* D022 NbGa3, p-type conduction: r²SCAN+SOC (remark: The undoped crystal's own electrons and holes change the coefficient by 10 μV/K or more up to 10²¹ per cm³ at 300 K, up to 10²¹ at 600 K and up to 10²¹ at 900 K, and the second set's often at heavier doping and lower temperature too. Those values, of which some even have their sign reversed, hang on the overlap, and on giving electrons and holes the same relaxation time. HSE06 gives these bands no gap) Seebeck coefficient at 300 K and a carrier concentration of 1e+18 cm⁻³ -4 μV/K, Seebeck coefficient at 300 K and a carrier concentration of 1e+19 cm⁻³ -4 μV/K, Seebeck coefficient at 300 K and a carrier concentration of 1e+20 cm⁻³ -3 μV/K, Seebeck coefficient at 300 K and a carrier concentration of 1e+21 cm⁻³ 15 μV/K
* lithium antimonide Li2Sb (space group P-62c), p-type conduction: HSE06+SOC Seebeck coefficient at 600 K and a carrier concentration of 1e+18 cm⁻³ 9 μV/K, Seebeck coefficient at 600 K and a carrier concentration of 1e+19 cm⁻³ 9 μV/K, Seebeck coefficient at 600 K and a carrier concentration of 1e+20 cm⁻³ 8 μV/K, Seebeck coefficient at 600 K and a carrier concentration of 1e+21 cm⁻³ 2 μV/K
* cerium nickel germanide CeNiGe (space group P6_3/mmc): r2SCAN ΔE_hull 0.0 meV per atom, crystal binding energy relative to isolated atoms 4.92 eV atom⁻¹, D_calc 7.84 g/cm^3
* barium strontium aluminum arsenide Ba2SrAl2As4 (space group C2/m), p-type conduction: HSE06+SOC (S²σ/τ)_max at T = 300 K 9.4 ×10¹⁰ W/(m K² s), (S²σ/τ)_max at T = 600 K 23 ×10¹⁰ W/(m K² s), (S²σ/τ)_max at T = 900 K 34 ×10¹⁰ W/(m K² s)
* gallium telluride Ga7Te10 (space group R32): r²SCAN+rVV10 and r²SCAN k²_max (thickness-shear mode) 0.1 %, highest e31,f under substrate clamping 0.06 C/m², (e31,f²/ε)_max 0 GPa
* lanthanum copper aluminum sulfide La2CuAlS5 (space group Cmc2_1): r2SCAN one-dimensional r.m.s. amplitude of vibration of lanthanum atoms at 298 K 0.086 Å, one-dimensional r.m.s. amplitude of vibration of copper atoms at 298 K 0.131 Å, one-dimensional r.m.s. amplitude of vibration of aluminum atoms at 298 K 0.089 Å, one-dimensional r.m.s. amplitude of vibration of sulfur atoms at 298 K 0.090 Å
* strontium nickel phosphide SrNi5P3 (space group Cmcm): r2SCAN nearest-neighbour bond length d(Ni–P) 2.17 Å, nearest-neighbour bond length d(Sr–P) 3.09 Å
* Y2HfO5 (space group Pnma): r2SCAN (remark: without LO-TO splitting) ω_max(Γ) 753 cm-1